| formula | symmetry | system | method | remark | result |
|---|---|---|---|---|---|
| monoclinic La4Pt | P2/m, #10 | - | r²SCAN | - | volume 36 Å^3/atom |
| hexagonal WRu3Co2 | P-6m2, #187 | - | HSE | doubtful; without LO-TO splitting | ω_max(Γ) 256 1/cm |
| rhombohedral ScInGa2N4 | R-3m, #166 | +1.2% biaxial strain in the (0001) plane | PBEsol on HSE06 bands with spin–orbit coupling | - | direction-averaged μe at room temperature 432.5 cm²/(V s); electron mobility μn (avg. in strained plane, T = 300 K) 428.2 cm²/(V s); out-of-plane component of the electron mobility μn under in-plane strain (300 K) 441.0 cm²/(V s); μp at room temperature (isotropic average) 63.39 cm²/(V s); average hole mobility in the strained plane at room temperature 51.86 cm²/(V s); μh (300 K, perpendicular to the strained plane) 86.44 cm²/(V s) |
| orthorhombic MoZn3 | Pmm2, #25 | - | GGA-PBEsol | - | volume 14 Å^3/atom |